Calculated properties

Within ωB97M-V/C-PCM//B3LYP-D4, the breaking of the silicon–silicon bond in SiH(GeH3)2-SiH3 (a molecular model of SiGe) by the F⁻ ion in water (with 3 extra explicit water molecules and 1 M etchant, via an associative route) (remark: this method missed its lab check; no saddle was found, so a constrained structure stands in for it) is found to have a Gibbs energy of the second transition state relative to the separated reactants (Si-Si breaks, 25 °C) of 99.4 kJ/mol.
Within ωB97M-V/SMD//B3LYP-D4, the aqueous oxidation of the Si-C bond of SiF3-CH3 (a cluster model of a low-k organosilicate) by HO2⁻ (explicit solvation by 3 extra waters, 1 molar etchant, oxidation in more than one elementary step) (remark: this method missed its lab check; probably too high, as this functional overestimates saddles with a long O-O bond) is found to have a Gibbs energy of the second transition state relative to the separated reactants (Si-O forms, C-O forms, Si-C breaks, O-O breaks and H transfer, 25 °C) of 93.5 kJ/mol.
the wet-etch step in which aqueous H3O⁺ hydrolyzes the Si-C bond of a Si(CH2SiH3)(OH)2-CH2SiH3 cluster representing SiC or SiCO (direct mechanism with no adduct intermediate, 3 additional explicit waters, etchant concentration 1 mol/L) was studied in ωB97M-V/SMD//B3LYP-D4 (remark: this method missed its lab check; no saddle was found, so a constrained structure stands in for it; probably too high, as the hydronium must stay beside the bond), where its Gibbs energy of the second transition state relative to the separated reactants (Si-O forms and Si-C breaks, 25 °C) equals 149.3 kJ/mol.
Within PBE0-D3(BJ)/SMD//B3LYP-D4, the aqueous cleavage of the Zr-N bond of Zr(OH)3-NHZr(OH)3 (a cluster model of the oxidised surface of a nitride of Zr) by H3PO4 (3 further explicit waters, etchant at 1 mol/L, a path on which the metal first binds the new group) (remark: this method missed its lab check; no saddle was found, so a constrained structure stands in for it; includes the metal's uptake of water; the metal may hold too few waters; forms with a further bridge, which can be much lower, were left out) is found to have a Gibbs energy of the second transition state relative to the separated reactants (Zr-N breaks, 25 °C) of -117.8 kJ/mol.
Ga–As bond cleavage in Ga(OH)2(H2O)-AsH2 (a cluster model of GaAs) by OH⁻ in aqueous solution (1 further explicit water, etchant at 1 mol/L, hydrolysis) was studied in ωB97M-V/SMD//B3LYP-D4 (remark: this method missed its lab check; in ωB97M-V/SMD it lies below a neighboring minimum, so is no barrier from that side; includes the metal's uptake of water; the metal may hold too few waters; with so few waters the separated reactants lie too high, so the etchant seems too reactive), where its Gibbs energy of the second transition state relative to the separated reactants (H transfer, 25 °C) equals 5.8 kJ/mol.
Within LC-ωPBE-D3(BJ)/SMD//B3LYP-D4, the reaction of HF with Si(OSiH3)F2–OSiH3 (model compound for SiO2) that cleaves the Si–O linkage in aqueous solution (with 3 extra explicit water molecules and 1 M etchant, via an associative route) (remark: this method missed its lab check; in ωB97M-V/SMD it lies below a neighboring minimum, so is no barrier from that side) is found to have a Gibbs energy of the second transition state relative to the separated reactants (H transfer, 25 °C) of 35.0 kJ/mol.
the aqueous cleavage of the Si-F bond of SiH2(SiH3)-F (a cluster model of silicon after a halogen's etch) by water (3 further explicit waters, in pure water, associative path) was studied in DLPNO-CCSD(T)/CBS//B3LYP-D4 plus ωB97M-V/SMD solvation (remark: this method missed its lab check; in ωB97M-V/SMD it lies below a neighboring minimum, so is no barrier from that side), where its Gibbs energy of the second transition state relative to the separated reactants (2 H transfers, 25 °C) equals 81.0 kJ/mol and its Gibbs energy of the third transition state relative to the separated reactants (Si-F breaks and 2 H transfers, 25 °C) equals 83.5 kJ/mol.
the NH3-facilitated reaction of water with Si(SiH3)(OH)2-SiH3 (a silicon cluster model) that breaks the Si–Si bond in aqueous solution (with 3 extra explicit water molecules and 1 M etchant, via an associative route) was studied in r2SCAN-D4/SMD//B3LYP-D4 (remark: this method missed its lab check; in ωB97M-V/SMD it lies below a neighboring minimum, so is no barrier from that side), where its Gibbs energy of the second transition state relative to the separated reactants (Si-Si breaks and H transfer, 25 °C) equals 38.8 kJ/mol.